formula	space group	functional	result
C4H6N2O	C2/c, monoclinic	r2SCAN+rVV10	electron mass 10° off the ab-plane normal 4.7 m₀; electron effective mass along the b axis 5.8 m₀; electron effective mass in a direction tilted 10 degrees from the a axis 10 m₀
La(SeO3)Cl	Pnma, orthorhombic	r2SCAN meta-GGA	electron effective mass along the b axis 2.3 m₀; electron effective mass along the a axis 13 m₀; effective electron mass in the c direction 35 m₀
Ag(NO3)2	P21/c, monoclinic	r2SCAN+rVV10	effective electron mass in the c direction 1.5 m₀; electron effective mass along the b axis 3.6 m₀
CuAl2(SeO3)4	P21/c, monoclinic	r2SCAN+rVV10	electron effective mass along the b axis 44 m₀